Calculations on Co1 Fe1 Ge2 in No. 160 with r²SCAN (remark: the magnetic order is undecided) yield a magnetic moment of 1.03 Bohr magnetons per atom.